DFT results

According to r2SCAN with a full core hole, an O atom (neighbours Ga at 1.85 Å (which has 4 O), Zn at 2.00 Å (4 O), In at 2.11 Å (5 O)) in a-InGaZnO$_4$ at a low density of 4.75 g/cm³ (quenched sample no. 1, free of defects, convolved with a 1 eV broadening function, energies calibrated on the observed peak of ZnO) (remark: such values missed their lab check; a learned potential made the glass) has an O K-edge absorption onset at a cross section of 0.25 Mb of 531.47 eV, a centre of gravity of the oxygen K-edge X-ray absorption spectrum over 528–548 eV of 538.41 eV, an energy of the 1st of 3 peaks in the oxygen K-edge X-ray absorption spectrum of 533.8 eV, a photon energy of O K-edge absorption peak 2 of 3 of 536.8 eV and an O K-edge XANES peak position (peak 3 of 3) of 538.9 eV.